Crystal; Space group; Case; Functional; Bader charge on Sc for defect charge state q = 0 [e]
ordered Ga₀.₂₅Al₀.₇₅P; P4̄3m; Sc_Al defect, an ordered alloy; r²SCAN; 1.72